Simulation summary

| Formula | Symmetry | Method | Formation enthalpy [eV per atom] |
|---|---|---|---|
| Sr2AgIn12 | P4/nbm | DFT (r2SCAN) | -0.3 |
| ReAlGe | I4mm | DFT (r2SCAN) | -0.3 |